r2SCAN + spin-orbit coupling run on K5AuP2 in P63/mmc, holes in the valence band (remark: The undoped crystal's own electrons and holes change the coefficient by 10 μV/K or more up to 10¹⁸ per cm³ at 600 K and up to 10¹⁹ at 900 K, and the second set's often at heavier doping and lower temperature too. Those values, of which some even have their sign reversed, hang on the gap, and on giving electrons and holes the same relaxation time. r2SCAN usually makes a gap too narrow. HSE06 gives these bands a gap of 1.23 eV) finished: maximum power factor divided by relaxation time at room temperature = 17 ×10¹⁰ W/(m K² s), maximum power factor divided by relaxation time at 600 K = 16 ×10¹⁰ W/(m K² s), maximum power factor divided by relaxation time at 900 K = 16 ×10¹⁰ W/(m K² s)
r2SCAN + spin-orbit coupling run on Y2MnPt3Si4 in P-4m2 finished: magneto-crystalline anisotropy energy density K_MCA = 0.76 MJ/m³, E_MCA = 0.81 meV per magnetic atom
HSE06 + spin-orbit coupling run on GaN/In0.1875Ga0.8125N heterojunction (substrate: ZnO(10−10)) (remark: this method failed a lab check: barrier for holes) finished: valence band offset (first layer relative to the second layer) = -0.056 eV
r2SCAN with HSE06 band edges run on dolomite CaMg(CO3)2, Ca antisite on the Mg site, optimal growth conditions for forming the defect (remark: further charges may be stable) finished: defect formation energy with EF halfway between the VBM and CBM = 0.37 eV
r2SCAN + spin-orbit coupling run on Cr2Ni6Rh in Fmmm finished: chromium orbital moment m_orb for S ∥ c = 0.008 Bohr magnetons, rhodium orbital moment m_orb for S ∥ c = 0.011 Bohr magnetons, orbital moment of Cr for a-axis magnetisation = 0.011 Bohr magnetons, orbital moment of Rh for a-axis magnetisation = 0.009 Bohr magnetons
r2SCAN with HSE06 band edges run on NbO(AsO4) in P4/n, W on Nb's site (remark: further charges may be stable) finished: ZPL for capture of a valence-band hole (initial charge state -1) = 3.67 eV, structural relaxation energy after a defect of charge -1 captures a hole = 1.75 eV, mean phonon energy ħω for hole capture at q = -1 = 58 meV, classical barrier ΔEb for non-radiative hole capture in the -1 charge state = 0.52 eV, emission peak energy for radiative hole capture in charge state -1 = 1.91 eV, FWHM at room temperature of the luminescence from hole capture by a centre of charge -1 = 0.83 eV
DFT (r2SCAN) run on LaGe in Pnma finished: Vzz(La) = 5.66 ×10²¹ V/m², La quadrupolar asymmetry parameter ηQ = 0.25, absolute value of eQV_zz/h at the lanthanum nucleus = 28.2 MHz, highest pure quadrupole resonance frequency of lanthanum = 6.00 MHz, Vzz(Ge) = -11.4 ×10²¹ V/m², Ge quadrupolar asymmetry parameter ηQ = 0.41
DFT (r2SCAN) run on Au6Zn8Ga in R-3 finished: Vzz(Au) = -7.35 ×10²¹ V/m², Au quadrupolar asymmetry parameter ηQ = 0.30, absolute value of eQV_zz/h at the gold nucleus = 97.2 MHz, highest pure quadrupole resonance frequency of gold = 49.3 MHz
r2SCAN + spin-orbit coupling run on FeCoRhPt in I-4m2 finished: iron orbital moment m_orb for S ∥ c = 0.058 Bohr magnetons, rhodium orbital moment m_orb for S ∥ c = 0.033 Bohr magnetons, platinum orbital moment m_orb for S ∥ c = 0.088 Bohr magnetons, orbital moment of Fe for a-axis magnetisation = 0.068 Bohr magnetons
DFT (r2SCAN) run on BaAu3Si in R3m, 197Au Mössbauer spectrum finished: quadrupolar splitting for Au = -3.86 mm/s, Vzz(Au) = -35.6 ×10²¹ V/m², Au quadrupolar asymmetry parameter ηQ = 0.35
r2SCAN with HSE06 band edges run on wurtzite ZnO in P63mc, Cr on Zn's site (remark: further charges may be stable) finished: trap level Et − Ev (+1/+2) = 1.78 eV, trap depth Ec − Et (+1/+2) = 0.74 eV
r2SCAN + spin-orbit coupling run on V3Fe2 in P4/mmm finished: magneto-crystalline anisotropy energy density K_MCA = 0.088 MJ/m³, E_MCA = 0.0070 meV per magnetic atom, magnetic anisotropy field HK = 0.90 T, magnetic hardness parameter = 1.36, theoretical (BH)_max = 12 kJ/m³
r2SCAN + spin-orbit coupling run on CoRh6Pd in C2/m finished: Co orbital moment for magnetization along [0.38 0 1] = 0.091 Bohr magnetons, Co orbital moment for magnetization along [1 0 0.03] = 0.088 Bohr magnetons
DFT (r2SCAN) run on CaIrF6 in C2/m finished: Ir spin moment magnitude (with SOC) = 0.02 Bohr magnetons
r2SCAN + spin-orbit coupling run on FeNi2Zn in P4/mmm finished: magneto-crystalline anisotropy energy density K_MCA = -0.26 MJ/m³, E_MCA = -0.025 meV per magnetic atom
DFT (r2SCAN) run on Sc2HfN2 in R-3m finished: ε″ (interband, 3 eV) = 6.2, ε″ (interband, 5 eV) = 4.5
DFT (r2SCAN) run on Zr5Ru4Ir in P4/mmm finished: Vzz(Ir) = -8.33 ×10²¹ V/m², Ir quadrupolar asymmetry parameter ηQ = 0.00, absolute value of eQV_zz/h at the iridium nucleus = 164 MHz, highest pure quadrupole resonance frequency of iridium = 82.2 MHz
DFT (r2SCAN) run on Y3Pt2Zn3 in P-62m finished: Vzz(Pt) = 31.6 ×10²¹ V/m², Pt quadrupolar asymmetry parameter ηQ = 0.00
r2SCAN with HSE06 band edges run on Ba3Lu4O9 in R3, La substituting for Ba, 3a position (0, 0, 0), optimal growth conditions for forming this defect (remark: further charges may be stable) finished: defect formation energy with EF halfway between the VBM and CBM = -1.16 eV
DFT (r2SCAN) run on MgCu2Au2 in C2/m, Au-197 Moessbauer spectrometry finished: quadrupolar splitting for Au = -0.82 mm/s, Vzz(Au) = -7.47 ×10²¹ V/m², Au quadrupolar asymmetry parameter ηQ = 0.47
r2SCAN with HSE06 band edges run on ZnAlON in Pmc21, O on N's site, in equilibrium with the phases into which the crystal would decompose finished: defect formation energy with EF halfway between the VBM and CBM = 0.12 eV
HSE06 + spin-orbit coupling run on SrCa2SbN in P4/mmm finished: intrinsic Seebeck coefficient at 600 K = -55 μV/K
r2SCAN with HSE06 band edges run on Sr2BiV3O11 in P-1, Mo substituting for vanadium, Wyckoff position 2i (0.14, 0.11, 0.84), at the chemical potential limit that most favours the defect (remark: further charges may be stable) finished: defect formation energy with EF halfway between the VBM and CBM = -0.09 eV
DFT (r2SCAN) run on CsRbHgF6 in P3m1 finished: Vzz(Hg) = 4.57 ×10²¹ V/m², Hg quadrupolar asymmetry parameter ηQ = 0.01, absolute value of eQV_zz/h at the mercury nucleus = 42.8 MHz, highest pure quadrupole resonance frequency of mercury = 21.4 MHz
r2SCAN+rVV10 run on Ba8AuO2 in C2/m, Au-197 Moessbauer spectrometry finished: quadrupolar splitting for Au = 2.35 mm/s, Vzz(Au) = 22.1 ×10²¹ V/m², Au quadrupolar asymmetry parameter ηQ = 0.05
HSE06 + spin-orbit coupling run on Tl3SbS4 in P-1 finished: undoped Seebeck coefficient at 900 K in the density-of-states scattering model = -914 μV/K
DFT (r2SCAN) run on Hf4FeP in P4/mcc finished: mean spins by Hirshfeld partitioning (Fe) = 1.78 μB
HSE06 + spin-orbit coupling run on BaTeSe in Imm2, conduction-band electrons finished: thermopower S with 1e+21 carriers/cm³ at room temperature = -1 μV/K
r2SCAN with HSE06 band edges run on Sr3WN4 in Pmn21, W vacancy finished: trap level Et − Ev (+2/+3) = 0.71 eV
DFT (r2SCAN) run on SrRuIr2Ga4 in R-3m, Ir-193 Moessbauer spectrometry finished: quadrupolar splitting for Ir = -0.17 mm/s, Vzz(Ir) = -1.11 ×10²¹ V/m², Ir quadrupolar asymmetry parameter ηQ = 0.00
DFT (r2SCAN) run on SrIr2Al10 in Cmcm finished: absolute value of eQV_zz/h at the iridium nucleus = 128 MHz, highest pure quadrupole resonance frequency of iridium = 67.3 MHz
r2SCAN with HSE06 band edges run on YVO4 in Cmcm, Nd substituting for Y, optimal growth conditions for forming the defect (remark: further charges may be stable) finished: defect formation energy of the 0 charge state for EF at the valence band edge = 0.83 eV